PET-MAD-S 1.6 (machine-learned potential) predicts that an isolated sheet of Sb4SeTe5 (both in-plane lattice constants changed by +1%) (remark: without LO-TO splitting) has a top optical phonon of 182 cm-1.